Calculated properties

r²SCAN with the coupling to phonons predicts that Ga₃Pd₄Ge (R3) has a r2SCAN electronic specific heat coefficient γ, including any spin-orbit correction of 4.54 mJ/(mol K²). r²SCAN+rVV10 predicts that PdSnAs (P21/c) has an intraband plasma frequency for a-axis polarisation of 3.38 eV, an intraband plasma frequency for b-axis polarisation of 2.25 eV, a c-axis plasma frequency of 2.75 eV and a free-carrier plasma frequency along the direction where it is highest of 3.39 eV.